Computed values

r2SCAN+rVV10 shifted to the HSE06 gap predicts that CoCsS3Tm in Cmcm has a refractive index at long wavelengths of 2.20, an electronic permittivity of 4.86, a refractive index at 589 nm of 2.35, a birefringence at long wavelengths of 0.234, a birefringence at 589 nm of 0.364 and an onset of direct absorption at 1 per μm of 2.54 eV.

r²SCAN predicts that Ag2La3Si4Zn2 in Immm has a permittivity at 633 nm (ε1) of 8.0 and a permittivity at 633 nm (ε2) of 21.

r²SCAN gives La2Zn3In2 in C2/m a states at the Fermi level per eV per atom of its element (La 5d) of 0.88, a states at the Fermi level per eV per atom of its element (La 4f) of 0.090, a states at the Fermi level per eV per atom of its element (Zn 3d) of 0.010, a states at the Fermi level per eV per atom of its element (In 5s) of 0.020 and a states at the Fermi level per eV per atom of its element (In 5p) of 0.42.

r²SCAN gives TiCuAu4 in Pmmm an elastic constant (C44) of 55.6 GPa, an elastic constant (C55) of 40.8 GPa and an elastic constant (C66) of 80.1 GPa.

r²SCAN gives GaRu2W in Fm-3m a plasma frequency of 3.82 eV, a rms Fermi velocity of 2.83 ×10⁵ m/s, a resistivity times mean free path of 10.9 ×10⁻¹⁶ Ω m² and a spin polarisation of current of 31 %.

r²SCAN gives SrAl2S4 (strontium thioaluminate) in Fddd a bulk modulus of 44 GPa.

r2SCAN+U predicts that CuF5Tl in C2/c has an electrons per atom (filled shells, Tl 6s) of 0.7, a band centre from the valence band top (filled shells, Tl 6s) of -5.47 eV, an electrons per atom (filled shells, Tl 6p) of 0.5, a band centre from the valence band top (filled shells, Tl 6p) of -3.51 eV, an electrons per atom (filled shells, Cu 3d) of 9.1 and a band centre from the valence band top (filled shells, Cu 3d) of -2.85 eV.

r2SCAN+U predicts that CrF6Tl2 in P-3m1 has a volume of 15.7 Å³ per atom.

r2SCAN+rVV10 predicts that Rb2SnTe5 in I4/mcm has a mean Bader basin volume (Rb) of 27.6 Å³, a mean Bader basin volume (Sn) of 24.2 Å³ and a mean Bader basin volume (Te) of 42.5 Å³.

r²SCAN predicts that As2H3LiO7 in C2/m has a distance to the next valence band of 0.01 eV.

r²SCAN predicts that Al2MgPd2 in P4/mbm has a states at the Fermi level of 0.21 per eV per atom.

r²SCAN predicts that Ca2CuNi3P4 in P-4m2 has an interband ε2 (0.5 eV) of 55, an interband ε2 (0.75 eV) of 40, an interband ε2 (1 eV) of 36, an interband ε2 (1.25 eV) of 22, an interband ε2 (1.5 eV) of 13 and an interband ε2 (2 eV) of 9.4.

r²SCAN predicts that Ir2Nb2Sr in I4/mmm has a mean Bader charge (Sr) of 1.34 e, a mean Bader charge (Nb) of 1.16 e and a mean Bader charge (Ir) of -1.83 e.

r²SCAN predicts that MgNi2Pd8 in P-1 has a states at the Fermi level of 0.70 per eV per atom.

r²SCAN predicts that CoY2Zn2 in C2/m has a nearest neighbours (Co–Zn) of 2.44 Å, a nearest neighbours (Zn–Zn) of 2.63 Å and a nearest neighbours (Y–Co) of 2.81 Å.

r2SCAN with spin–orbit coupling predicts that F8In2Sn3 in C2/c has a valence spin splitting of 0.00 meV, a valence spin splitting coefficient α of 0.00 eV Å, a conduction spin splitting of 0.00 meV and a conduction spin splitting coefficient α of 0.00 eV Å.